Computed values

Pd₅AlGe (space group P4/mmm) by MACE-MPA-0 (machine-learned potential) -> Voigt–Reuss–Hill shear modulus 58.57 GPa, Hill-averaged Young's modulus 156.0 GPa, single-crystal elastic constant C11 211.9 GPa, single-crystal elastic constant C12 113.7 GPa, single-crystal elastic constant C13 132.6 GPa, single-crystal elastic constant C33 207.6 GPa